Calculated properties

## NbV2 (space group No. 227)
DFT (LDA) results
density of states within about 0.2 eV of the Fermi level: 1.418 states/eV per atom

## MgPd5 (space group No. 65), (001) plane strained biaxially by -1.2%
HISS results
volume: 15.0 Å³ per atom

## Y2BiSbO8 (space group No. 65)
DFT-PBEsol results
mean electron mass: 0.28 electron masses

## La2Fe2AlSiC (space group Cm)
DFT-r2SCAN results
density of states within about 0.4 eV of the Fermi level: 0.457 states/eV per atom
highest zone-centre vibration of the computed cell: 827.5 cm⁻¹
energy of mixing from La2Fe2Al2C and La2Fe2Si2C in the C2/m structure: -11.32 meV/atom